Calculated properties

1. Cu2KO2 (No. 63): r2SCAN+U formation energy from the elements -1.02 eV/atom
2. Mo2ZnO5 (No. 156): r2SCAN meta-GGA (remark: the magnetic order is undecided) net magnetic moment μ 0.03 μB per atom
3. NaCdOF (P4/mmm): r2SCAN meta-GGA atomic volume 12.7 Å³ per atom
4. wurtzite-derived Mg2SbN3 (No. 36): r2SCAN meta-GGA rigidity modulus 65 GPa, modulus of elasticity 165 GPa